* amorphous InGaZnO4 (cooled at 3 K/ps), O vacancy with one H 2.5 Å away (charge 0; as H on metal; the missing O was bonded to 3 In; the metals nearest to the vacant site are In at 2.1 Å, In at 2.1 Å, In at 2.2 Å, Zn at 2.9 Å and Ga at 3.5 Å): r2SCAN meta-GGA (remark: not checked against measurements; a learned potential made the glass; it may ionize in a larger cell; this form is never the stable one in HSE06) standard deviation of the full EPR spectrum due to In, Ga and H hyperfine splittings 159.9 mT, standard deviation of the complete electron paramagnetic resonance line shape from hyperfine coupling to all indium, gallium and hydrogen nuclei but the single largest contributor 108.5 mT, spin-density participation ratio normalised to a cell of about 170 atoms 0.092
* amorphous In-Ga-Zn oxide (In:Ga:Zn = 1:3:6), O vacancy holding one H (charge 0; as H on metal; the missing O was bonded to 1 In, 2 Ga and 1 Zn; nearest metals Zn at 1.7 Å, Ga at 1.9 Å, Ga at 2.3 Å, In at 2.7 Å and Ga at 3.2 Å): r2SCAN meta-GGA (remark: not checked against measurements; a learned potential made the glass; it may ionize in a larger cell; this form is never the stable one in HSE06) standard deviation of the full EPR spectrum due to In, Ga and H hyperfine splittings 93.4 mT, standard deviation of the complete electron paramagnetic resonance line shape from hyperfine coupling to all indium, gallium and hydrogen nuclei but the single largest contributor 41.7 mT, spin-density participation ratio normalised to a cell of about 150 atoms 0.054
* amorphous In-Ga oxide (In:Ga = 1:2), O vacancy (charge +1; the missing O was bonded to 1 In and 2 Ga; nearest metals Ga at 1.6 Å, In at 1.8 Å, Ga at 2.6 Å, Ga at 3.3 Å and In at 3.4 Å): LAK on r²SCAN geometries (remark: not checked against measurements; a learned potential made the glass; this form is never the stable one in HSE06) standard deviation of the full EPR spectrum due to In, Ga and H hyperfine splittings 123.3 mT, standard deviation of the complete electron paramagnetic resonance line shape from hyperfine coupling to all indium, gallium and hydrogen nuclei but the single largest contributor 59.5 mT, spin-density participation ratio normalised to a cell of about 180 atoms 0.044
* Ga-Zn-O in the amorphous phase (Ga:Zn at. ratio 5:1), O vacancy with one H 2.3 Å away (charge 0; as H on metal; the missing O was bonded to 3 Ga; the metals nearest to the vacant site are Ga at 1.6 Å, Ga at 1.7 Å, Ga at 1.9 Å, Zn at 3.2 Å and Ga at 3.3 Å): LAK on r²SCAN geometries (remark: not checked against measurements; a learned potential made the glass; this form is never the stable one in HSE06) standard deviation of the full EPR spectrum due to In, Ga and H hyperfine splittings 72.8 mT, standard deviation of the complete electron paramagnetic resonance line shape from hyperfine coupling to all indium, gallium and hydrogen nuclei but the single largest contributor 27.5 mT, spin-density participation ratio normalised to a cell of about 170 atoms 0.044